compound  system  method  zero-point correction to the barrier height measured from the adsorbed reactants [eV]  zero-point vibrational energy (ZPVE) correction to the transition state energy with respect to the isolated reactants [eV]  ΔZPE_ads (pre-reaction state) [eV]  ΔZPVE from isolated reactants to isolated products [eV]
α-cristobalite SiO2(101) with 4.9 single silanols per nm²  reaction O-W(NtBu)2(NMe2)* + H2O2 → O-W(NtBu)2(OOH)* + HNMe2 (co-reactant's ligand exchange; following O-H* + W(NtBu)2(NMe2)2 → O-W(NtBu)2(NMe2)* + HNMe2; the grafted W is bonded to one O of the surface), 1.63 nm² cell  r2SCAN+rVV10  -0.08  0.00  0.07  0.03